Simulation summary

- interstitial O in amorphous InGaZnO4 of low density (5.24 g/cm³), charge -2, as an oxide ion, with O bonded to In at 2.13 Å, In at 2.14 Å, In at 2.18 Å: r2SCAN (remark: a learned potential made the glass) wavenumber of the highest harmonic normal mode of the defect in a frozen host 516 cm^-1, net atomic charge of that O from Bader analysis -1.29 e